Simulation summary

Compound, Symmetry, System, Method, Result
(001)-oriented beta-iron disilicide surface, -, "outermost layer Fe, subsurface 2 Si, from the bulk band edges", hybrid DFT (HSE06), conduction band minimum below the vacuum level 3.63 eV
(110)-oriented cubic V7Ge surface, Pm-3, "outermost layer 2 V, subsurface VGe and, on the other side, outermost layer 2 V, subsurface 2 V and VGe", DFT (r2SCAN), mean surface energy γ 2.91 J/m2; isotropic part of the mean tensile surface stress 1.3 N/m